Calculated properties

Ti segregated at the Σ3 (111)[1-10] symmetric tilt grain boundary in fcc Cu, replacing Cu at the grain-boundary plane, solute density 1/0.66 nm⁻² by r2SCAN (remark: this method missed its lab check) -> segregation energy from a substitutional site in bulk Cu (negative if bound) 0.05 eV
Cl at the Cu(111)/α-Al<sub>2</sub>O<sub>3</sub>(0001) coincidence interface with Al-terminated α-Al<sub>2</sub>O<sub>3</sub>, solute in place of Cu, 0.8 Å away from the interface plane, areal density one solute per 0.72 nm², 13:4 cell matching, rotation angle 13.9°, Al<sub>2</sub>O<sub>3</sub> in-plane strains of -4.2% and -4.2% by r2SCAN (remark: not checked against measurements; an idealized interface, with no sites tried inside the Al2O3; the cell's two interfaces act on each other across the thin layer) -> segregation energy from a substitutional site in bulk Cu (negative if bound) -1.96 eV
F at the Cu(111)/TiN(111) coincidence interface with N-terminated TiN, solute in place of Cu, 1.4 Å away from the interface plane, areal density one solute per 0.66 nm², 4:3 cell matching, rotation angle 30°, TiN in-plane strains of -2.4% and -2.4% by r2SCAN (remark: not checked against measurements; an idealized interface, with no sites tried inside the TiN) -> segregation energy from a substitutional site in bulk Cu (negative if bound) -0.87 eV
Zr at the coincidence interface of Cu(111) with O-terminated α-quartz SiO2(0001), substituting on the most compressed Cu site, one solute atom per 0.66 nm², matched at 4:1 surface cells, rotated by 0°, SiO2 strained by 2.8% and 2.8% by r2SCAN (remark: not checked against measurements; an idealized interface, with no sites tried inside the SiO2) -> segregation energy from a substitutional site in bulk Cu (negative if bound) -0.13 eV
Hf at the coincidence boundary between Cu (111) and Ru (0001), solute replaces Cu, solute–interface distance 3.2 Å, concentration 1 atom per 0.72 nm², surface meshes matched 13:12, azimuthal rotation 16.1°, epitaxial strains in Ru of -2.7% and -2.7% by r2SCAN (remark: not checked against measurements; an idealized interface, with no sites tried inside the Ru) -> segregation energy from a substitutional site in bulk Cu (negative if bound) -0.21 eV
Hf at the coincidence-site-lattice interface Cu(111)/bcc Ta(110), substituting on the most compressed Cu site, one solute atom per 0.78 nm², matched at 14:10 surface cells, rotated by 10.2°, Ta strained by 3.1% and -2.7% by r2SCAN (remark: not checked against measurements; an idealized interface, with no sites tried inside the Ta) -> segregation energy from a substitutional site in bulk Cu (negative if bound) 0.06 eV
Ag segregated to the coincidence interface between Cu(111) and Al-terminated wurtzite AlN(0001), solute in place of Cu, 1.3 Å away from the interface plane, areal density one solute per 0.72 nm², 13:9 cell matching, rotation angle 13.9°, AlN in-plane strains of -2.2% and -2.2% by r2SCAN (remark: not checked against measurements; an idealized interface, with no sites tried inside the AlN) -> segregation energy from a substitutional site in bulk Cu (negative if bound) -0.17 eV
P at the Cu/TaN coincidence phase boundary, (111) plane of Cu against the N-terminated (0001) plane of WC-type TaN, substituting on the most compressed Cu site, one solute atom per 0.66 nm², matched at 4:3 surface cells, rotated by 30°, TaN strained by -0.6% and -0.6% by r2SCAN (remark: not checked against measurements; an idealized interface, with no sites tried inside the TaN) -> segregation energy from a substitutional site in bulk Cu (negative if bound) -0.45 eV
manganese segregated at the Cu(111)∥C-terminated 3C-SiC(-1-1-1) coincidence interface, one impurity atom per 0.72 nm², near-coincidence match of 13:9 surface cells, in-plane rotation 13.9°, misfit accommodated by straining SiC -1.4% and -1.4% by PBEsol (remark: not checked against measurements; an idealized interface, with no sites tried inside the SiC) -> segregation energy from a substitutional site in bulk Cu (negative if bound) (most stable site) -0.68 eV
Mn at the coincidence boundary between Cu (111) and W (110), one solute per 1.11 nm² of interface, lattice-matched at 10:8 surface cells with a 5.3° twist, mismatch strain of -0.3% and -2.3% taken up by W by r2SCAN (remark: not checked against measurements; an idealized interface, with no sites tried inside the W) -> segregation energy from a substitutional site in bulk Cu (negative if bound) (most stable site) -0.14 eV
sulfur at the coincidence interface joining the (111) face of copper to the tantalum-terminated (0001) face of trigonal Ta<sub>2</sub>N, on the most loosely packed Cu site, 0.72 nm²/solute, 13:9 matched surface cells, rotated 13.9°, Ta<sub>2</sub>N strained by -1.2%/-1.2% by r2SCAN (remark: not checked against measurements; an idealized interface, with no sites tried inside the Ta2N) -> segregation energy from a substitutional site in bulk Cu (negative if bound) -0.50 eV
Mg at the Cu(111)/β-Si<sub>3</sub>N<sub>4</sub>(0001) coincidence interface, one impurity atom per 0.50 nm², near-coincidence match of 9:1 surface cells, in-plane rotation 0°, misfit accommodated by straining Si<sub>3</sub>N<sub>4</sub> -0.3% and -0.3% by r2SCAN (remark: not checked against measurements; an idealized interface, with no sites tried inside the Si3N4) -> segregation energy from a substitutional site in bulk Cu (negative if bound) (most stable site) -0.78 eV
interfacial S in a coherent heterostructure of Cu(111) and two h-BN layers, on the most loosely packed Cu site, 0.66 nm²/solute, 1:1 matched surface cells, rotated 0°, BN strained by 0.7%/0.7% by r2SCAN+rVV10 (remark: not checked against measurements; an idealized interface, with no sites tried inside the BN) -> segregation energy from a substitutional site in bulk Cu (negative if bound) -1.53 eV